DFT results

We ran PBE on hexagonal VAs (vanadium arsenide) [P6$_{3}$/mmc] and found that its out-of-plane (c-axis) ρλ product is 17.26 10⁻¹⁶ Ω m².
We ran PBE on tetragonal HfN$_{3}$Nb$_{2}$ [I4/mmm] and found that its out-of-plane (c-axis) ρλ product is 37.68 10⁻¹⁶ Ω m².
When delta-tungsten carbide is calculated with PBEsol, the out-of-plane (c-axis) ρλ product is 26.96 10⁻¹⁶ Ω m².
We ran PBEsol on NiAs-type chromium antimonide (↑↓↑↓ spin stacking of (0001) planes) and found that its out-of-plane (c-axis) ρλ product is 40.41 10⁻¹⁶ Ω m² and its energy relative to the FM-initialized state is -123.3 meV per Cr atom.
We ran PBE on RuO2 [P42/mnm] (at 1.5 GPa) and found that its out-of-plane (c-axis) ρλ product is 11.54 10⁻¹⁶ Ω m².
We ran PBE on alpha-Ta2C [P-3m1] (at 10 GPa) and found that its out-of-plane (c-axis) ρλ product is 19.50 10⁻¹⁶ Ω m².
We ran PBE on tetragonal Ge$_{2}$LaNi$_{2}$ [I4/mmm] (lattice fixed to that of LaNi$_{2}$P$_{2}$) and found that its out-of-plane (c-axis) ρλ product is 8.758 10⁻¹⁶ Ω m².
When SrRh2P2 [I4/mmm] (on the lattice of BaRh2P2) is calculated with PBE, the out-of-plane (c-axis) ρλ product is 16.41 10⁻¹⁶ Ω m².